Task: estimate the PBEsol on r2SCAN geometries result for an extra Rh atom in amorphous ZrSiO4 (Fermi level at mid-gap) (remark: not checked against measurements; a learned potential made the glass).
Answer: minimum-energy charge state q 1 e

Q: What does DD-PBE0 on r2SCAN geometries give for amorphous InGaZnO$_4$ with one added Pt atom (E$_F$ at midgap) (remark: not checked against measurements; a learned potential made the glass)?
A: The minimum-energy charge state q is 2 e.

Task: estimate the PBEsol on r2SCAN geometries result for amorphous In$_2$O$_3$ with one added In atom (E$_F$ at midgap) (remark: not checked against measurements; a learned potential made the glass).
Answer: minimum-energy charge state q 3 e

Task: estimate the r2SCAN+rVV10 on r2SCAN geometries result for amorphous GeSe with one added W atom (E$_F$ at midgap) (remark: not checked against measurements; a learned potential made the glass; no lower charge was tried).
Answer: minimum-energy charge state q 0.00 e